crystal; space group; system; functional; remark; result
ZnCoRhTa; F-43m, No. 216; (110) in-plane biaxial strain of +3.6%; DFT (PBEsol); -; computed bandgap energy 0.00 eV
Cd7S6Te; R-3m, No. 166; -; PET-MAD-S 1.6 (machine-learned potential); -; "modulus of rigidity (Hill average) 31.19 GPa; aggregate Young's modulus Y (VRH) 82.27 GPa; elastic stiffness coefficient c11 114.9 GPa; elastic stiffness coefficient c12 57.82 GPa; elastic stiffness coefficient c13 53.84 GPa; elastic stiffness coefficient c33 120.6 GPa"
GaCoOsZr; F-43m, No. 216; -; DFT (PBEsol); without LO-TO splitting; maximum zone-center phonon frequency (no LO-TO splitting) 228 cm^-1
Zn4Ir4MgLi3; Cm, No. 8; -; r2SCAN+D3(BJ)-ATM+SOC; -; computed bandgap energy 0.00 eV
Rb4HfSe4; I-42m; +0.75% biaxial strain in the (001) plane; hybrid DFT (HSE06); -; computed bandgap energy 2.97 eV
TiNb15; Pm-3m; +1.6% biaxial strain in the (110) plane; hybrid DFT (HSE06); -; mean atomic volume 17.8 Å³/atom
zinc-blende ZnPo; -; -; hybrid DFT (HSE06); -; computed bandgap energy 0.41 eV
Ga2Al2Co2Mn; P-4m2, No. 115; -; TASK; -; computed bandgap energy 0.00 eV
HfMnF6; Fm-3m, No. 225; two-up, two-down spin sequence; DFT (LDA); -; "maximum atom-resolved spin moment 4.553 μB; energy relative to the ferromagnetically initialized state -1.786 meV per Mn atom"
MoMn2N; R3m, No. 160; -; PET-OMat-S (machine-learned potential); -; heat of formation -0.13 eV per atom
C18H4F4N4S4; P-1, No. 2; pressure: 1 GPa; r2SCAN+D3(BJ); -; hole effective mass m_h* harmonically averaged over directions 1.512 m_e
W3TaTe8; P-6m2, No. 187; -; DFT (r2SCAN); doubtful; DOS within ~0.4 eV of E_F 0.246 states/eV per atom